crystal; system; method; remark; result
(110)-oriented Mo with a (2×1) superstructure of O in threefold hollows (one O per two surface Mo atoms); "tetrakis(dimethylamido)hafnium adsorbed on a full inhibitor layer of aniline (bound by aniline → C6H6N* + ½ H2; 3.9 per nm²), surface cell area 1.82 nm²"; transition-state theory on rev-vdW-DF2//r2SCAN+rVV10; "not checked against measurements; with estimated vibrations"; base-10 logarithm of the rate constant for desorption of the intact molecule in s⁻¹ at 150 °C 12.5
OH-covered m-HfO2(-111) (terminal hydroxyls: 2.3 nm⁻², bridging hydroxyls: 2.3 nm⁻²); "tricarbonyl(trimethylenemethane)ruthenium adsorbed on a full inhibitor layer of (dimethylamino)trimethylsilane (bound by SiMe3(NMe2) + H* → SiC3H9* + C2H7N; 3.1 per nm²), less one molecule per cell,, surface cell area 1.31 nm²"; transition-state theory on r2SCAN+rVV10; "not checked against measurements; the reference layer relaxed to a lower form; with estimated vibrations"; base-10 logarithm of the rate constant for desorption of the intact molecule in s⁻¹ at 150 °C 11.9
bare NiAl(110); "reaction Hf(NMe2)4 → C8H23HfN4* + H* (by C-H scission; Hf(NMe2)4 = tetrakis(dimethylamido)hafnium) at a full inhibitor layer of butanethiol (bound by BuSH → C4H9S* + ½ H2; 6.5 per nm²), 0.92 nm² cell"; r2SCAN+rVV10; "not checked against measurements; a surface atom is drawn up, over an unknown barrier; from a constrained structure, not a true saddle; the inhibitors move aside, over an unknown barrier"; "E_TS relative to the separated reactants 6.32 eV; shift of the transition-state energy by the inhibitor, inhibited less uninhibited surface, each at its best site 7.81 eV"
bare Cu(111) surface; "tricarbonyl(trimethylenemethane)ruthenium adsorbed on a full inhibitor layer of (dimethylamino)dimethyl(octyl)silane (bound by SiMe2(nOct)(NMe2) → SiC12H28N* + ½ H2; 1.3 per nm²), supercell area 1.48 nm², p_gas = 10 Pa"; transition-state theory on optB88-vdW//r2SCAN+rVV10; "not checked against measurements; with estimated vibrations"; log10(θ) at adsorption-desorption equilibrium for the intact molecule, 250 °C, reactions ignored -7.3
bare TiN(100) slab; reaction Mn(iPr-amd)2 → Mn(iPr-amd)* + iPr-amd* (Mn(iPr-amd)2 = bis(N,N'-diisopropylacetamidinato)manganese), surface cell area 1.78 nm²; rev-vdW-DF2//r2SCAN+rVV10; "r2SCAN+rVV10 missed its lab check on barriers; from a constrained structure, not a true saddle"; "reaction barrier from the adsorbed state 0.94 eV; E_TS relative to the separated reactants -1.19 eV"
bare Ru(0001) surface; "H2 adsorbed on a full inhibitor layer of methanethiol (bound by MeSH → CH3S* + ½ H2; 6.3 per nm²), surface cell area 1.57 nm²"; optB88-vdW//r2SCAN+rVV10; r2SCAN+rVV10 missed its lab check on layers' densities and losses; adsorption energy of the intact molecule, negative when bound 0.00 eV
bare CoSi2(111), ending in a Si-Co-Si trilayer; "MoCl5 adsorbed on a full inhibitor layer of butanethiol (bound by BuSH → C4H9S* + H*; 3.6 per nm²), 1.10 nm² cell"; optB88-vdW//r2SCAN+rVV10; "not checked against measurements; the adsorbed precursor is ionized, so this holds only at about one per cell"; adsorption energy of the intact molecule, negative when bound -1.83 eV
bare W(110) surface; "bis(ethylbenzene)molybdenum adsorbed on a full inhibitor layer of butanethiol (bound by BuSH → C4H9S* + ½ H2; 6.1 per nm²), supercell area 1.48 nm², p_gas = 10 Pa"; transition-state theory on optB88-vdW//r2SCAN+rVV10; "not checked against measurements; a structure isn't fully relaxed; with estimated vibrations"; log10(θ) at adsorption-desorption equilibrium for the intact molecule, 250 °C, reactions ignored -8.0